With r²SCAN+D4, we obtain for AuBa2N [R3m] a harmonic average of the effective mass of holes over crystal directions of 1.113 m_e.